Simulation summary

compound  system  functional  remark  result
amorphous SiO2 with 4.1 F per nm²  C atom (bonded to 3 H and N; one of 2 alike) of intact adsorbed 1,3-dimethylimidazol-2-ylidene, coverage 0.69 per nm²  r²SCAN on r²SCAN+rVV10 geometries  one small patch, and a learned potential made the glass; the surface is metastable, as it has a lower form  Bader effective charge of carbon in the ground state 0.29 e; Bader charge on C in the core-hole state, including the charge of the hole -0.75 e; Bader electrons gained by the adsorbate upon core-hole creation (overestimates the charge transfer) 0.10
Si(100)-(2×1) with two Cl atoms per dimer, one at each end  C atom (bonded to 2 H, and to Cl and Si of the surface) of intact adsorbed CH2, at a coverage of 0.85/nm²  r²SCAN on r²SCAN+rVV10 geometries  at best metastable, as a reacted form is lower; less sure, as electrons probably drifted into a level that the hole pulls down  Bader charge on C in the core-hole state, including the charge of the hole -1.08 e; Bader electrons gained by the adsorbate upon core-hole creation (overestimates the charge transfer) 0.77
4H-SiC  defect pair of C on the Si site and Al replacing Si, 4H polytype, charge -1, on the Si site with 4 C at 1.88 to 1.89 Å, atom: C with 4 C at 1.63 to 1.69 Å, part of the defect  DFT-r2SCAN  -  ground-state partial charge on carbon from Bader analysis 0.09 e
hydroxylated monoclinic ZrO2(001), with 7.5 bridging OH per nm²  C atom (in CH3AlCl; bonded to 3 H and Al) of the adsorbed product of the step O-H* + AlMe2Cl → O-AlMeCl* + CH4, coverage 0.93 per nm²  r²SCAN on r²SCAN+rVV10 geometries  the product may have lower forms  Bader effective charge of carbon in the ground state -0.72 e; Bader charge on C in the core-hole state, including the charge of the hole -1.35 e; Bader electrons gained by the adsorbate upon core-hole creation (overestimates the charge transfer) 0.13